Task: estimate the DFT (PBEsol) result for ZnCuAgSiSe4 [I-4, #82].
Answer: lowest optical-branch frequency at the BZ center (negative for an imaginary mode) 42.11 1/cm, κl,avg (300 K) 1.912 W/(m·K), basal-plane (⊥ c) lattice thermal conductivity at T = 300 K 1.976 W/(m·K), phonon thermal conductivity along the c-axis at 300 K 1.785 W/(m·K) and mean κ_lat of the monoisotopic crystal at T = 300 K 1.924 W/(m·K)

Q: What does BEEF-vdW give for LuGeNO2 [Imma, #74]?
A: The lowest optical-branch frequency at the BZ center (negative for an imaginary mode) is -153.5 1/cm.

Task: estimate the DFT (PBEsol) result for Hf2SnSiO8 [P2/m, #10].
Answer: lowest optical-branch frequency at the BZ center (negative for an imaginary mode) -149.8 1/cm, relative permittivity εr (electronic contribution, averaged over directions) 4.491 and static refractive index n(0) averaged over directions 2.119

Q: What does r2SCAN meta-GGA give for CaO (under biaxial strain of -1% in the (110) plane)?
A: The lowest optical-branch frequency at the BZ center (negative for an imaginary mode) is 293.6 1/cm.

Task: estimate the r2SCAN+D3(BJ) result for Sc2LaBr3At6 [Cm, #8].
Answer: lowest optical-branch frequency at the BZ center (negative for an imaginary mode) 20.22 1/cm

Task: estimate the HSEsol result for NbZr2C [Cmcm] (+3% biaxial strain in the (010) plane).
Answer: lowest optical-branch frequency at the BZ center (negative for an imaginary mode) -54.02 1/cm

Q: What does r2SCAN meta-GGA give for Al2CuAgO4 [P-6m2, #187] ((0001) plane strained biaxially by -3.6%, remaining dimensions unchanged)?
A: The lowest optical-branch frequency at the BZ center (negative for an imaginary mode) is 57.34 1/cm, the relative permittivity εr (electronic contribution, averaged over directions) is 5.487, the static refractive index n(0) averaged over directions is 2.342 and the signed birefringence (nε − nω) is -0.256.

Q: What does r2SCAN meta-GGA give for half-Heusler RuZrTe (+0.8% [111] uniaxial strain)?
A: The lowest optical-branch frequency at the BZ center (negative for an imaginary mode) is 177.0 1/cm.

Task: estimate the r2SCAN meta-GGA result for Zr4Ti [R-3m, #166].
Answer: lowest optical-branch frequency at the BZ center (negative for an imaginary mode) -87.37 1/cm

Q: What does r2SCAN+D3(BJ)-ATM give for NiAs-type MgTe [P63/mmc, #194]?
A: The lowest optical-branch frequency at the BZ center (negative for an imaginary mode) is 95.44 1/cm, the relative permittivity εr (electronic contribution, averaged over directions) is 7.597, the static refractive index n(0) averaged over directions is 2.756 and the signed birefringence (nε − nω) is 0.013.

Q: What does DFT (PBEsol) give for PtTa7 [I4/mmm, #139]?
A: The lowest optical-branch frequency at the BZ center (negative for an imaginary mode) is 105.1 1/cm.

Task: estimate the DFT (PBEsol) result for LuFrO2 [P63/mmc, #194].
Answer: lowest optical-branch frequency at the BZ center (negative for an imaginary mode) 33.14 1/cm, relative permittivity εr (electronic contribution, averaged over directions) 4.642, static refractive index n(0) averaged over directions 2.155 and signed birefringence (nε − nω) -0.075

Task: estimate the r2SCAN+D3(BJ) result for Rb2CaMgSb2 [P-4m2].
Answer: lowest optical-branch frequency at the BZ center (negative for an imaginary mode) 59.61 1/cm, relative permittivity εr (electronic contribution, averaged over directions) 6.041 and static refractive index n(0) averaged over directions 2.458

Q: What does PET-OMat-S (machine-learned potential) give for PbSiC [Imm2, #44]?
A: The lowest optical-branch frequency at the BZ center (negative for an imaginary mode) is 57.20 1/cm.

Task: estimate the HISS result for InFrSe2 [R-3m, #166].
Answer: lowest optical-branch frequency at the BZ center (negative for an imaginary mode) 43.77 1/cm

Task: estimate the DFT (PBEsol) result for NbAg2AsO6 [P-1, #2].
Answer: lowest optical-branch frequency at the BZ center (negative for an imaginary mode) 33.09 1/cm, relative permittivity εr (electronic contribution, averaged over directions) 4.749 and static refractive index n(0) averaged over directions 2.179

Q: What does HSE12 give for InZnAgCu [F-43m, #216]?
A: The lowest optical-branch frequency at the BZ center (negative for an imaginary mode) is 96.37 1/cm.

Q: What does r2SCAN meta-GGA give for Al3ScC3 [P63/mmc, #194]?
A: The lowest optical-branch frequency at the BZ center (negative for an imaginary mode) is 59.27 1/cm.

Task: estimate the DFT (PBEsol) result for BeCaBaSb2 [Cmc21, #36].
Answer: lowest optical-branch frequency at the BZ center (negative for an imaginary mode) 53.83 1/cm

Q: What does DFT (PBEsol) give for Ag2CdPbS2Se2 [Fmm2] (+2.4% shear strain between [100] and [010])?
A: The lowest optical-branch frequency at the BZ center (negative for an imaginary mode) is 30.87 1/cm.

Task: estimate the SevenNet-l3i5+D3(BJ) (machine-learned potential) result for LaFClI [R3m, #160].
Answer: lowest optical-branch frequency at the BZ center (negative for an imaginary mode) 69.47 1/cm

Task: estimate the rVV10 result for Mo4S3SeTe4 [P3m1, #156] ((0001) plane strained biaxially by +1.6%, remaining dimensions unchanged).
Answer: lowest optical-branch frequency at the BZ center (negative for an imaginary mode) 13.85 1/cm

Q: What does DFT (PBEsol) give for AlGa3As2Sb2 [Pmm2, #25]?
A: The lowest optical-branch frequency at the BZ center (negative for an imaginary mode) is 49.33 1/cm, the κl,avg (300 K) is 21.24 W/(m·K) and the mean κ_lat of the monoisotopic crystal at T = 300 K is 21.57 W/(m·K).

Q: What does r2SCAN+D3(BJ)-ATM give for NaIF6 [R-3, #148]?
A: The lowest optical-branch frequency at the BZ center (negative for an imaginary mode) is -123.2 1/cm, the relative permittivity εr (electronic contribution, averaged over directions) is 2.489, the static refractive index n(0) averaged over directions is 1.578 and the signed birefringence (nε − nω) is 0.043.